According to hybrid DFT (HSE06), O on N's site next to S on N's site in BN [F-43m] (charge +1, spin 1/2, about Cs symmetry, nucleus: B with 3 N at 1.53 to 1.54 Å and 1 S at 1.79 Å, 2.95 Å from the atom with the most spin, mean of 2 alike) (remark: this charge is never the stable one) has a ¹¹B quadrupolar coupling constant C$_Q$ of 0.90 MHz, an EFG asymmetry (V$_{xx}$ − V$_{yy}$)/V$_{zz}$ of 0.11, an atomic spin population (Voronoi partitioning) of 0.019 electrons, an integrated s spin density inside the atomic PAW sphere of 0.002 electrons and a net p-electron spin within the atom's projector augmented-wave sphere of 0.010 electrons.